First-principles data

When TiS3 (P21/m) (+1.5% shear strain between [010] and [001]) is calculated with HSE06+D3, the effective mass of electrons is 0.73 m0.